Ti3TaSi4 (space group Pmmm); PET-MAD-S 1.6 (machine-learned potential); average volume per atom 14.8 Å^3/atom
AlAgSeS (space group I212121); vdW-DF-cx; average volume per atom 22.9 Å^3/atom